Calculated properties

compound; system; functional; remark; result
reaction IrF6(g) + 3/2 N2H4(g) → Ir(s) + 3/2 N2(g) + 6 HF(g); -; ωB97M-V with measured sublimation enthalpies; this method missed its lab check; enthalpy of reaction at 298 K -8.62 eV
GeH4 adsorbed on α-cristobalite SiO2(101) with 4.9 single silanols per nm²; coverage 0.61 per nm², intact; ωB97M-V//r2SCAN+rVV10; the same calculation in r2SCAN+rVV10 missed its lab check; adsorption energy (negative if bound) -0.23 eV
rutile TiO2; (110) film at -0.5% biaxial strain, space group Imma, the ideal rutile cell's axes a ≤ b; r2SCAN+rVV10; "not checked against measurements; its symmetry isn't settled"; "lattice parameter along the a axis 4.577 Å; b 4.577 Å; unit cell parameter c 2.936 Å; formula-unit volume 30.75 Å³; greatest deviation of any interaxial angle from 90° 0.4 °"
InGaZnO4 (R3m) with Be on 25% of the Zn sites (3.1×10²¹ cm⁻³); crystal with Ga and Zn in separate layers, periodic array of neutral dopants, at the undoped r2SCAN lattice, no spin-orbit coupling; HSE06 on r2SCAN geometries; not checked against measurements; "VBM shift upon doping, with host-core alignment -0.086 eV; VBM spectral weight 68 %; percentage contribution of beryllium to the valence band maximum (VBM) 0.3 %; doping-induced conduction band edge shift (aligned at the host cores) 0.045 eV; Bloch spectral weight of the CB edge 99 %; percentage contribution of beryllium to the conduction band minimum (CBM) 1.4 %"
gaseous MeNO2; name: nitromethane; binary-encounter-Bethe (BEB) theory on Hartree-Fock orbitals with an ωB97M-V threshold; not checked against measurements; "electron-impact total ionization cross section (TICS) at 100 eV 6.57 Å²; electron-impact total ionization cross section (TICS) at 200 eV 5.69 Å²; electron-impact total ionization cross section (TICS) at 500 eV 3.57 Å²; electron-impact total ionization cross section (TICS) at 1000 eV 2.22 Å²"
clean Ge(001)-2x1; "reaction GeH4(g) → GeH3* + H* (dissociative adsorption; GeH3 goes to the Sn atom and H to the Ge atom) at the two atoms of one dimer (bare Ge and bare Sn), 2.56 nm² surface cell"; r2SCAN+rVV10; the saddle covers only part of the step; "transition-state interatomic distance of the Ge–Sn bond made in the reaction 3.53 Å; transition-state interatomic distance of the H–Ge bond made in the reaction 1.62 Å; R(Ge-H) in the transition-state geometry, bond broken 2.03 Å; lower bound on the magnitude of the imaginary frequency at the transition state 353 1/cm"
hydroxylated monoclinic ZrO2(-111) (4.5 bridging OH per nm²) with adsorbed NH2; molecular adsorption, coverage 0.75 nm⁻²; r2SCAN+rVV10; -; "E_def(surface) 0.17 eV; E_def(adsorbate) 0.01 eV; interaction energy of the deformed adsorbate and surface -1.25 eV; nonlocal vdW term of the adsorption energy -0.15 eV; adsorption ΔZPE 0.14 eV; highest adsorbate harmonic frequency 3510 1/cm"
an O vacancy near the interface of amorphous SiO2 on amorphous InGaZnO4; 0.8 Å into the amorphous InGaZnO4 from interface 1, total charge +1, reaction: H in the O vacancy → the vacancy + H on a nearby anion; r²SCAN; "one path at one site in one model; not checked against measurements"; "forward activation energy 2.10 eV; reverse barrier 0.13 eV; reaction energy 1.97 eV"
bare Mo(110); "reaction Ru(tmm)(CO)3 → C7H5O3Ru* + H* (by C-H scission; Ru(tmm)(CO)3 = tricarbonyl(trimethylenemethane)ruthenium) at a full inhibitor layer of acetic acid (bound by AcOH → C2H3O* + O* + ½ H2; 3.9 per nm²), 1.54 nm² cell, gas at 10 Pa"; transition-state theory on optB88-vdW//r2SCAN+rVV10; "not checked against measurements; an unconfirmed saddle; assumes that the H is carried off; the inhibitors move aside, over an unknown barrier; with estimated vibrations"; "log10 of the net rate per site in s⁻¹ at 150 °C, ignoring competing reactions -3.1; log10 of the net rate per site in s⁻¹ at 250 °C, ignoring competing reactions -3.1; log10 of the net rate per site in s⁻¹ at 350 °C, ignoring competing reactions -3.0"
4H-SiC; hydrogen at an interstitial site next to a carbon self-interstitial (H_i–C_i), 4H polytype, charge +1, on the C site with 4 Si at 1.88 to 1.90 Å, atom: Si with 4 C at 1.83 to 1.87 Å, 1.9 Å from the defect; HSE06 ΔSCF on r2SCAN geometries; "such values missed their lab check; the frozen core may make Si's shifts 10 to 20% too large"; "ΔE_B(Si 2p) relative to the same site in the perfect lattice 0.64 eV; ΔE_B(Si 2p) relative to the perfect-crystal Si site average 0.62 eV"
pair of neutral Fe and Tl atoms in vacuum; most stable electronic state found, plus sign indicates excess positive charge on the Tl side; scalar-relativistic r2SCAN; -; "dipole moment at a separation of 1.4 Å -0.92 D; dipole moment at a separation of 1.5 Å -0.65 D; dipole moment at a separation of 1.6 Å -0.10 D; dipole moment at a separation of 1.8 Å -0.16 D; dipole moment at a separation of 2 Å 0.29 D; dipole moment at a separation of 2.2 Å 0.03 D"
gaseous Rh(SiH2Cl)Cl2; -; PBE0-D3(BJ)//ωB97X-D3(BJ); -; E_S − E_T 12.4 kJ/mol